{"compound": "ordered Ge₀.₃₇₅Si₀.₆₂₅", "space_group": "P3m1", "system": "-3% equibiaxial strain in (0001), other strain components zero", "method": "MACE-MPA-0 (machine-learned potential)", "energy relative to the unstrained cell [meV/atom]": 26.16, "mean in-plane stress, positive in tension [GPa]": -6.889}
{"compound": "PbWS₂Se₂", "space_group": "P2/m", "system": "keeping the SnWS₂Se₂ lattice", "method": "rev-vdW-DF2", "density of states within about 0.2 eV of the Fermi level [states/eV per atom]": 0.357}
{"compound": "Hf₂ZrNbO₈", "space_group": "P-4m2", "system": "+1.2% (001) biaxial strain", "method": "PBEsol", "computed band gap [eV]": 0.00}
{"compound": "Hg₂PCl", "space_group": "R3m", "method": "PET-MAD-S 1.6 (machine-learned potential)", "remark": "doubtful: it includes the strain energy of another functional's geometry", "formation energy [eV per atom]": -0.20}
{"compound": "SnSi₃CGe₃", "space_group": "Pmm2", "method": "PBEsol", "lattice constant a [Å]": 3.701, "lattice constant b [Å]": 7.777, "lattice constant c [Å]": 5.344, "density [g/cm³]": 4.673, "mean distance to the nearest neighbour [Å]": 2.212}
{"compound": "YSc", "space_group": "P-6m2", "system": "-1.2% (0001) biaxial strain", "method": "PBE", "remark": "without LO-TO splitting", "highest zone-center phonon [cm⁻¹]": 182}
{"compound": "Li₂IrMoO₆", "space_group": "R3", "method": "r2SCAN", "density of states within about 0.2 eV of the Fermi level [states/eV per atom]": 0.362, "spin polarisation near the Fermi level [%]": -94.40, "largest spin moment on one atom [μB]": 0.624}
{"compound": "ordered Sn₀.₂₅Ge₀.₇₅", "space_group": "R3m", "method": "PBE", "formation energy [eV per atom]": 0.06}